Within PBE0-D3(BJ), the gas-phase reaction Ge(NMe2)2(OiPr)2 → Ge(NMe2)(OiPr)2 + NMe2 is found to have a d(Ge-N) to the leaving ligand in the reactant of 1.801 Å, a sum of Wiberg-Mayer bond orders to the leaving ligand of 0.87, a relaxed force constant of the bond that breaks of 368 N/m, a q_Bader(leaving ligand) in the reactant of -0.52 e and an electronic dissociation energy to frozen fragments of 334 kJ/mol.
the gas-phase reaction GeCl(NMe2)3 → GeCl(NMe2)2 + NMe2 was studied in PBE0-D3(BJ), where its d(Ge-N) to the leaving ligand in the reactant equals 1.818 Å, its sum of Wiberg-Mayer bond orders to the leaving ligand equals 0.84, its relaxed force constant of the bond that breaks equals 321 N/m, its q_Bader(leaving ligand) in the reactant equals -0.51 e and its electronic dissociation energy to frozen fragments equals 302 kJ/mol.
the gas-phase reaction GeH3(NEtMe) → GeH3 + NEtMe was studied in PBE0-D3(BJ), where its d(Ge-N) to the leaving ligand in the reactant equals 1.836 Å, its sum of Wiberg-Mayer bond orders to the leaving ligand equals 0.88, its relaxed force constant of the bond that breaks equals 324 N/m, its q_Bader(leaving ligand) in the reactant equals -0.53 e and its electronic dissociation energy to frozen fragments equals 303 kJ/mol.
the gas-phase reaction Ge(hmds)2 → Ge(hmds) + hmds (hmds: bis(trimethylsilyl)amido) was studied in PBE0-D3(BJ), where its d(Ge-N) to the leaving ligand in the reactant equals 1.878 Å, its sum of Wiberg-Mayer bond orders to the leaving ligand equals 0.97, its relaxed force constant of the bond that breaks equals 245 N/m, its q_Bader(leaving ligand) in the reactant equals -0.56 e and its electronic dissociation energy to frozen fragments equals 369 kJ/mol.
Within PBE0-D3(BJ), the gas-phase reaction Ge(NH2)2(NMe2)2 → Ge(NH2)(NMe2)2 + NH2 is found to have a d(Ge-N) to the leaving ligand in the reactant of 1.831 Å, a sum of Wiberg-Mayer bond orders to the leaving ligand of 0.86, a relaxed force constant of the bond that breaks of 316 N/m, a q_Bader(leaving ligand) in the reactant of -0.54 e and an electronic dissociation energy to frozen fragments of 383 kJ/mol.
the gas-phase reaction GeCl2(NMe3) → GeCl2 + NMe3 was studied in PBE0-D3(BJ), where its d(Ge-N) to the leaving ligand in the reactant equals 2.204 Å, its sum of Wiberg-Mayer bond orders to the leaving ligand equals 0.48, its relaxed force constant of the bond that breaks equals 80 N/m, its q_Bader(leaving ligand) in the reactant equals 0.15 e and its electronic dissociation energy to frozen fragments equals 130 kJ/mol.
the gas-phase reaction GeMe3(NMe2) → GeMe3 + NMe2 was studied in PBE0-D3(BJ), where its d(Ge-N) to the leaving ligand in the reactant equals 1.853 Å, its sum of Wiberg-Mayer bond orders to the leaving ligand equals 0.83, its relaxed force constant of the bond that breaks equals 302 N/m, its q_Bader(leaving ligand) in the reactant equals -0.57 e and its electronic dissociation energy to frozen fragments equals 316 kJ/mol.
Within PBE0-D3(BJ), the gas-phase reaction GeCl3(NSi2H6) → GeCl3 + NSi2H6 (NSi2H6: disilylamido) is found to have a d(Ge-N) to the leaving ligand in the reactant of 1.796 Å, a sum of Wiberg-Mayer bond orders to the leaving ligand of 0.88, a relaxed force constant of the bond that breaks of 381 N/m, a q_Bader(leaving ligand) in the reactant of -0.48 e and an electronic dissociation energy to frozen fragments of 383 kJ/mol.
the gas-phase reaction Ge(NMe2)4 → Ge(NMe2)3 + NMe2 was studied in PBE0-D3(BJ), where its d(Ge-N) to the leaving ligand in the reactant equals 1.831 Å, its sum of Wiberg-Mayer bond orders to the leaving ligand equals 0.82, its relaxed force constant of the bond that breaks equals 309 N/m, its q_Bader(leaving ligand) in the reactant equals -0.55 e and its electronic dissociation energy to frozen fragments equals 322 kJ/mol.
Within PBE0-D3(BJ), the gas-phase reaction GeCl4(NMe3) → GeCl4 + NMe3 is found to have a d(Ge-N) to the leaving ligand in the reactant of 2.370 Å, a sum of Wiberg-Mayer bond orders to the leaving ligand of 0.32, a relaxed force constant of the bond that breaks of 22 N/m, a q_Bader(leaving ligand) in the reactant of 0.15 e and an electronic dissociation energy to frozen fragments of 120 kJ/mol.